[r2SCAN] Ti2PtCu in P21/m (remark: metallic, and in good metals electrons carry most of the heat): bulk over shear modulus = 2.69, longitudinal sound speed = 4.96 km/s, transverse sound speed = 2.48 km/s, mean sound speed = 2.78 km/s, Debye temperature = 337 K, minimum lattice thermal conductivity = 0.91 W/(m K)
[r2SCAN] Ca6AgIn5 in P2/m, No. 10 (remark: metallic, and in good metals electrons carry most of the heat): bulk over shear modulus = 1.79, longitudinal sound speed = 3.82 km/s, transverse sound speed = 2.16 km/s, mean sound speed = 2.40 km/s, Debye temperature = 236 K, minimum lattice thermal conductivity = 0.49 W/(m K)
[r2SCAN] Y2CrIr3 in R-3m, No. 166 (remark: metallic, and in good metals electrons carry most of the heat): bulk over shear modulus = 2.47, longitudinal sound speed = 4.61 km/s, transverse sound speed = 2.36 km/s, mean sound speed = 2.65 km/s, Debye temperature = 302 K, minimum lattice thermal conductivity = 0.76 W/(m K)
[r²SCAN+rVV10] Cs2YbBr2F2 in I4/mmm, No. 139: bulk over shear modulus = 2.11, longitudinal sound speed = 2.88 km/s, transverse sound speed = 1.55 km/s, mean sound speed = 1.73 km/s, Debye temperature = 170 K, minimum lattice thermal conductivity = 0.36 W/(m K)